At the N12 level, Pt substituting for Mo (site 2 of 2) in molybdenum mononitride (MoN) (P6_3/mmc) (sublattice concentration 1/16) (remark: doubtful: it includes the strain energy of another functional's geometry) shows a ΔE_sub of 4.65 eV.
According to DFT (PBEsol), the (10-10) surface of Hf6GaP2 (P-62m) (12.3 Å film) has a density of states within about 0.2 eV of the Fermi energy of 0.830 states/eV per atom.
At the mBEEF level, Bi substituting for Sn in Li2SnI4 (P-1) (sublattice concentration 1/5) (remark: doubtful: the cells may differ in a second way, such as a distortion that only some of them made, so their differences needn't come from the stated change) shows a calculated largest eigenvalue gap in the neighborhood of the Fermi level of 1.158 eV and a calculated gap between the highest occupied and lowest unoccupied levels of 1.046 eV.
According to r2SCAN meta-GGA, the Ba2Ca2SbBiS(100) surface (I4mm) (film 10.4 angstroms in thickness) has a ⟨dNN⟩ of 3.001 Å, a z_max − z_min of the slab's atomic positions of 9.247 Å and a shortest interatomic distance of 2.637 Å.
At the optPBE-vdW level, the ordered Sc0.8Ga0.2N(010) surface (Immm) (film 8.9 angstroms in thickness) shows an EA of 3.46 eV.
At the DFT-LDA level, the ordered Mg0.5Hg0.5Se(010) surface (Cm) (film 6.4 angstroms in thickness) shows a valence band maximum below the vacuum level of 5.91 eV.
According to HSE03, the ordered Mg0.4Cd0.6Te(100) surface (C2) (film 15.3 angstroms in thickness) has a valence band maximum below the vacuum level of 5.63 eV.
At the r2SCAN meta-GGA level, Ru substituting for Co (site 2 of 10) in Co10NiCu (P3m1) (3.33% Ru) shows a density of states within about 0.4 eV of the Fermi energy of 0.742 states/eV per atom, a spin polarization near the Fermi level of -62.75 %, a M_tot per cell of 54.87 μB and a largest on-site spin moment of 1.983 μB.
According to MACE-MPA-0 (machine-learned potential), Ta4Ir5 (I4/mmm) has a V/N of 15.7 Å^3/atom.
At the PBEsol+DMFT level, ScMnO3 (P2_1/c) (remark: not the ground state) shows a maximum long-time d-shell magnetic moment in the paramagnetic phase of 3.887 μB and a max. instantaneous d moment of 3.972 μB.
According to DFT (PBEsol), the (001) surface of NiCu (I41/amd) (12.2 Å film) has a work function φ of 5.01 eV.
According to DFT (PBEsol), a (100) slab of trimanganese silicide (Mn3Si) (Pmmn) (film 8.2 angstroms in thickness) (remark: doubtful) has a magnetic moment per atom of 0.17 μ_B/atom.